First-principles data

According to LDA on r2SCAN+rVV10 geometries, a free-standing (101) slab of tetragonal (P42/nmc) ZrO2 with 8 cation layers (top and bottom surfaces each with 4 H2O added per 45 Å², Miller indices of the 3.6 × 3.6 × 5.2 Å cell) (remark: not checked against measurements; sensitive to the arrangement of H) has an absolute value of the vacuum-level discontinuity across the film of 0.01 eV.
According to r²SCAN, W at the Σ5 (001) twist grain boundary in bcc Mo (one solute atom per 0.99 nm²) (remark: not checked against measurements) has a segregation energy to the free surface, referenced to a substitutional solute in bulk Mo, most favourable site on either fracture surface (negative favours segregation) of 0.01 eV.
At the RPBE on rescaled rev-vdW-DF2 geometries level, C in place of one Co atom in the top plane of the ferromagnetic Co(0001) surface (C relaxes off the site) (remark: the same calculation in rev-vdW-DF2 missed its lab check on pure metals) shows a ΔE_subst with CH4(g) → C + 2 H2(g) as the C source and ferromagnetic Co(s) as the Co sink of 3.18 eV and a segregation energy E_seg with respect to the same type of site at a depth of 4.0 Å (negative if this site is favoured) of -0.59 eV.
According to PBEsol, Pca21-phase ZrO2 doped with 6.25% Gd and 3.12% Ti (cation-site basis) and containing 1.56% compensating O vacancies (O-site basis) (zero external stress, random alloy modelled by one Zr29Gd2TiO63 SQS) has an average clamped static dielectric constant of 28.8, an ε_aa(0) at fixed strain, a being the long axis of 23.2, a κ along b (static, fixed strain) of 29.6 and a static dielectric tensor component ε_33 at fixed strain, with 3 along the polar axis c of 33.6.
According to LAK on r2SCAN geometries, an In atom (bonded to 5 O; to 6 O without the defect; 2.02 Å from the defect) at an O vacancy (charge +2; the missing O was bonded to 2 In and 1 Zn; nearest metals In at 2.0 Å, In at 2.1 Å, Zn at 2.8 Å, Zn at 3.3 Å and Zn at 3.5 Å) in amorphous indium-zinc oxide (1:1 In:Zn) (remark: such values missed their lab check, which had only other elements; a learned potential made the glass) has a ¹¹⁵In quadrupolar coupling constant C_Q of -169 MHz.
At the r2SCAN+rVV10//rev-vdW-DF2 level, the surface reaction CO2(a) → CO(a) + O(a) on the Si termination of tetragonal MoSi2(112) in the presence of 12.1 preadsorbed O atoms per nm² (lateral cell area: 1.24 nm²) (remark: the same calculation in rev-vdW-DF2 missed its lab check on clean surfaces' barriers; the surface itself rearranges; the layer rearranges into a higher form than its reference, and a lower one may exist; the layer has a lower arrangement that the search missed; the barrier may be too high, as the path starts above the reactants' lowest state; may include a further rebuilding of the surface) shows a reverse barrier referenced to the products adsorbed separately of 1.97 eV.
At the r2SCAN+rVV10 level, the reaction Mo(PhEt)2 → C16H19Mo* + H* (by C-H scission; Mo(PhEt)2 = bis(ethylbenzene)molybdenum) on Pt(111) (clean surface) (slab cell with a surface area of 1.07 nm²) (remark: not checked against measurements; a structure isn't fully relaxed; its electronic state is in doubt) shows an adsorbed-product state energy with respect to the isolated reactants (with annealing of the surface) of -3.74 eV.
According to PBEsol (partly with r2SCAN force constants) + T-matrix and Boltzmann transport, the C vacancy in 4H-silicon carbide (polytype 4H, cubic (k) C site, charge state +2, N_def = 1E20 cm^-3, temperature 300 K, RTA solution, carrier scattering of phonons omitted) (remark: the same calculation in r2SCAN missed its lab check on dopants that give free carriers; the defect's scattering is probably a little low; from a small supercell, whose images affect the defect strongly; a lower structure may have been missed; this charge state may not be the stable one) has a 50% accumulation frequency of the lattice thermal conductivity of 2.6 THz and a phonon mean free path at 50% cumulative thermal conductivity of 1600 nm.
At the harmonic transition-state theory on optB88-vdW//rev-vdW-DF2 level, H2O* + F* -> HF* + OH* on Ru (0001) (remark: the same calculation in rev-vdW-DF2 missed its lab check on barriers) shows a log10 of the backward rate constant in site⁻¹ s⁻¹ at 300 °C and unit coverages of 12.4.
According to PBEsol, wurtzite AlN with 8.33% B on the cation sublattice ((0001) epitaxial film, -3% biaxial strain, alloy modeled by one Al44B4N48 SQS) (remark: not checked against measurements) has a static dielectric constant perpendicular to c at fixed strain of 8.09 and an ε_zz (static, z ∥ c) at constant strain of 9.74.
At the PBEsol ΔSCF on r2SCAN geometries level, an N atom (bonded to 5 Ti at 2.05 to 2.17 Å; 3.5 Å from the defect's centre; in the electrode's outer plane) at Al on Hf's site (3.1 Å into the amorphous HfO2 from the electrode's outer plane) in a stack of amorphous HfO2 between TiN(001) electrodes with 5.2 more O per nm² (remark: atoms' shifts narrowly missed their lab check; one small model of the interface; the stack has a lower, rebuilt form; includes a wider rearrangement of the stack) shows a N 1s chemical shift relative to the same atom in the absence of the defect of -0.17 eV, an initial-state term of ΔE_B(N 1s) relative to the same atom in the defect-free model of -0.22 eV and a core-hole screening contribution to the N 1s shift with respect to the same atom in the absence of the defect of 0.05 eV.
According to r²SCAN, an O atom (bonded to 3 In at 2.05 to 2.26 Å) in amorphous indium-zinc oxide (2:1 In:Zn) (quenched sample no. 2, free of defects) (remark: such values missed their lab check; a learned potential made the glass) has a ¹⁷O QCC (C_Q) of 4.75 MHz and an EFG asymmetry parameter η of 0.18.